Calculated properties

Q: What does PBEsol+D3(BJ) give for HgLiAgSiSe$_{4}$ (space group I-4)?
A: The E$_{form}$ is -0.43 eV/atom.

Q: What does OFR2 give for Al$_{3}$InPSb$_{3}$ (space group Pmm2)?
A: The directional harmonic mean hole mass ⟨1/m$_{h}$*⟩⁻¹ is 0.185 m0.